SO2 [Aea2, no. 41], +2% uniaxial deformation along [010] by GW (G0W0@r2SCAN) => calculated energy gap 7.11 eV
Pt2CoAl4 [P4/mmm] by HISS => calculated energy gap 0.00 eV
Mn3AlB4 [Pmmm, no. 47], (001) in-plane biaxial strain of +2% by PBEsol => V/N 8.5 A^3/atom
Mg2GeO4 [C2/m, no. 12] by mTASK => threshold energy for strong absorption (10 per micrometer) 6.620 eV, reflectance (589 nm) 6.365 %, refractive index n (λ = 589 nm) 1.675, optical extinction coefficient at a wavelength of 589 nm 0.000, refractive index n (λ = 193 nm) 1.891, optical extinction coefficient at a wavelength of 193 nm 0.136 [experiment: Mg2GeO4 (spinel, Fd-3m): refractive index 1.768 (at 589 nm)]
Ba2Li6In [P-3m1, no. 164], -1.5% uniaxial deformation along [0001] by PET-OMat-S (machine-learned potential) => elastic strain energy 0.367 meV per atom, longitudinal stress in uniaxial tension (+) or compression (−) -0.276 GPa
MgCdMn4S2Se4 [P1, no. 1] by PBEsol+DMFT (remark: not the ground state) => highest long-lived on-site d-electron moment in the paramagnetic (PM) phase 4.789 μ_B, largest instantaneous d-shell moment m_inst 4.811 μ_B
Sc2Se3 [Fddd], -2% biaxial strain in the (001) plane by LDA => calculated energy gap 0.35 eV [experiment: unstrained Sc2Se3 (Fddd): band gap 2.13 eV]
Mn4Ni5 [I4/mmm, no. 139] by MACE-MPA-0 (machine-learned potential) (remark: not the ground state) => ΔE_f -0.05 eV atom⁻¹
CsCuAs [C2/m, no. 12] by LDA => electronic DOS in a window of about ±0.2 eV centered on the Fermi energy 0.708 states/eV per atom
NbMo [Pm-3m, no. 221] by r2SCAN => compression modulus 224 GPa
Rb2UBr6 [Fm-3m] by LDA+U => highest spin moment of any atom 2.103 μ_B
Sb2AsS2 [C2/m, no. 12], under biaxial strain of +2.25% in the (001) plane, other dimensions fixed by HSE06+D3 => calculated energy gap 0.67 eV